intermetallic Co4Ni [Immm] (+2% biaxial strain in the (100) plane, other dimensions held) was studied in PBEsol, where its mean NN distance equals 2.436 Å, its shortest Ni–neighbor distance in the first coordination shell equals 2.436 Å and its longest Ni bond length in the first coordination shell equals 2.498 Å.
Within SevenNet-0 (machine-learned potential), CuGa3NiPdY3 [P-6] (remark: doubtful: it relaxed to a cell whose proportions differ from the given one's by over 8%) is found to have an elastic modulus C44 of 22.76 GPa, a Hill-averaged Poisson ratio of 0.418, a polycrystalline longitudinal sound velocity of 4.037 km/s, a S-wave velocity of the polycrystalline material of 1.519 km/s and a Debye temperature (elastic) of 192.1 K.